Simulation summary

At the LDA level, CuS [P3m1, No. 156] shows a density of states within about 0.4 eV of the Fermi level of 0.787 states/eV per atom.